DFT results

- HgIn2PbCl4 (C2/m, monoclinic), (010)-oriented surface, 10.8-Å-thick slab: HSE06 surface energy per unit area 0.14 J/m²
- YCo2AlC (Cmcm, orthorhombic), (100)-oriented surface, 5.7-Å-thick slab: PET-OMat-S (machine-learned potential) surface energy per unit area 1.92 J/m²
- V3Zn2N (P4_132, cubic), (001)-oriented surface, 9.7-Å-thick slab: PET-OMAD-S (machine-learned potential) surface energy per unit area 2.75 J/m²
- Pd6Ag5Bi (Cmmm, orthorhombic), (010)-oriented surface, 12.5-Å-thick slab: r2SCAN+rVV10 surface energy per unit area 1.58 J/m²
- Sr2NiGe2 (C2/m, monoclinic), (010)-oriented surface, 4.3-Å-thick slab: HSE06 (remark: doubtful: it includes the strain energy of another functional's geometry) surface energy per unit area 0.63 J/m²
- KLiZnTe2 (I-4m2, tetragonal), (100)-oriented surface, 13.0-Å-thick slab: r2SCAN+D3(BJ)-ATM surface energy per unit area 0.50 J/m²
- HfFe6Sn6 (P6/mmm), (10-11) surface, 8.1 Å film: PBEsol (remark: not the ground state) surface energy per unit area 1.23 J/m²
- IrCu3 (P6_3/mmc, hexagonal), (10-10)-oriented surface, 9.0-Å-thick slab: SevenNet-l3i5 (machine-learned potential) surface energy per unit area 1.16 J/m²
- Cs2Y2S3Te (P3m1, trigonal), (11-20)-oriented surface, 6.2-Å-thick slab: r2SCAN+D3(BJ) (remark: doubtful: it includes the strain energy of another functional's geometry) surface energy per unit area 0.66 J/m²
- Y2SiS (I41/amd), (110) surface, 9.9 Å film: PBEsol surface energy per unit area 1.48 J/m²
- PtNi2CuAl4 (P4mm), (110) surface, 10.3 Å film: HSE03 (remark: doubtful: it includes the strain energy of another functional's geometry) surface energy per unit area 1.34 J/m²
- Ru3PtAl4 (R-3m, rhombohedral), (11-20)-oriented surface, 6.3-Å-thick slab: PBEsol surface energy per unit area 2.48 J/m²